Calculated properties

We ran r2SCAN+rVV10 on the (102) surface of Ir2Te3Se3 [P21] and found that its E_vac − EF is 5.03 eV.
When Al₆MgGeP₈ [Pm] is calculated with DFT-r2SCAN, the formation enthalpy is -0.64 eV/atom.
When Sn₄Ni₈AsTe₇ [P6₃mc] is calculated with DFT-r2SCAN, the formation enthalpy is -0.23 eV/atom.
We ran r2SCAN+rVV10 on SrGe2 [P63mc] and found that its formation enthalpy is -0.58 eV/atom.
We ran r2SCAN+U on MnFeSnSb₂P₆O₂₄ [P1] and found that its crystallographic density Dx is 3.85 g/cm³ and its signed distance to the hull of all other phases (positive above) is 31 meV atom⁻¹.
We ran DFT-r2SCAN on Sc₂Zn₈Mg₂₉O₄₀ [Pmm2] and found that its mean atomic volume is 9.6 Å³ per atom.
We ran DFT-r2SCAN on Sn₄Au₄MnLi₃ [P4̄3m] and found that its formation enthalpy is -0.37 eV/atom.
When NbCuO₃ [C2/m] is calculated with DFT-r2SCAN, the modulus of rigidity (G) is 23 GPa and the modulus of elasticity is 65 GPa.
We ran r2SCAN+U+rVV10 on ordered CrBr₁.₅Cl₁.₅ [R3] and found that its maximum local magnetic moment is 2.80 μB, its saturation magnetisation μ_0M_s is 0.36 T and its energy of the lowest non-ferromagnetic order relative to the ferromagnetic state is 1 meV per magnetic atom.
We ran DFT-r2SCAN on Co₂Sc [Fd3̄m] and found that its crystallographic density Dx is 6.59 g/cm³, its signed distance to the hull of all other phases (positive above) is -49 meV atom⁻¹, its E_coh per atom is 4.77 eV/atom and its electronic DOS g(EF) is 0.98 per eV per atom.
We ran RPBE on a NiCoSi(210) slab [Pnma] and found that its DFT-RPBE adsorption energy E_ads of C is 2.45 eV, its DFT-RPBE adsorption energy E_ads of O is -0.16 eV and its carbon adsorption energy minus oxygen adsorption energy calculated with the RPBE functional is 2.61 eV.
When Na10YSb9Te20 [C2/c] is calculated with DFT-r2SCAN, the net magnetization is 0.00 μB per atom.